First-principles data

Crystal & Space group & Case & Functional & Remark & Result \\
\hline
Pt3SeS5 & No. 8 & atomically thin sheet, 2-layer stack & rVV10 & - & calculated direct gap E_g,dir 0.860 eV \\
Sc2Ru3Sn & No. 164 & Ir at the Ru position (next to 6 Sc and 2 Sn), substituted fraction x = 1/18 & HISS & - & density of states within about 0.4 eV of the Fermi energy 0.383 states/eV per atom \\
Zr3In & - & slab model of the (0001) surface, slab thickness of about 10 Å & LDA & - & density of states within about 0.2 eV of the Fermi energy 1.562 states/eV per atom \\
Y6Au5Sn(010) surface & No. 65 & 7.6 Å thick layer & r2SCAN+D3(BJ) & - & vacuum work function 3.3 eV \\
La4RuCuAu2 & No. 25 & - & HSE06 & - & formation enthalpy -0.6 eV per atom \\
sodium hexachloropalladate(IV) & No. 148 & atomically thin sheet, 4-layer stack & rVV10 & - & cleavage energy E_cl 0.3 J/m2 \\
V3Mo2Rh & No. 123 & neutral Mo vacancy, 24 atoms per supercell & r2SCAN & - & average outward displacement of the defect's nearest neighbors -0.031 angstrom; largest displacement magnitude among host-lattice atoms 0.069 angstrom \\
Pb4CdTe5 & - & (100) film, about 8 Å thick ({322} on the underlying cubic axes), with S for the outermost Te & PBEsol+D3(BJ) & - & conduction band minimum below the vacuum level 4.1 eV \\
InGa3P2As2 & No. 38 & neutral P vacancy (next to 4 Ga), pure-element reservoirs, 32-atom supercell & HSE06 & doubtful: it includes the strain energy of another functional's geometry & ΔE_f 3.9 eV \\
V2CuAl & No. 123 & Ni at the Cu position, substituted fraction x = 1/8 & r2SCAN & - & cell parameter a 3.539 angstrom; lattice parameter c 4.159 angstrom; mean dopant–neighbour distance over the 12 closest atoms 2.640 angstrom; ΔV_atom/V_atom -0.338 % \\
Ti2WRu(110) surface & No. 123 & 10.9 Å thick layer & r2SCAN+SOC & - & vacuum work function 4.5 eV \\
CrFe4Rh & F-43m & - & HSE06 & - & calculated band gap 0.0 eV \\
Sn3Ge3Se4Te2 & No. 8 & I at the Te position (next to 4 Ge and 2 Sn), substituted fraction x = 1/6 & HSE06 & - & calculated largest energy gap near the Fermi level 0.391 eV; calculated energy of the lowest unoccupied state relative to the highest occupied state 0.000 eV \\
TiW8(110) surface & No. 139 & 13.4 Å thick layer & PBEsol & - & surface energy per unit area 3.5 J/m2 \\
Fr2MoOCl5(100) surface & No. 107 & 10.9 Å thick layer & r2SCAN+D3(BJ)-ATM & - & maximum local spin moment 0.466 μ_B \\
PtCu3 & Pm-3m & Mg substituting for Pt, 1 in 8 & PET-OMat-S (machine-learned potential) & - & energy of substitution 0.2 eV \\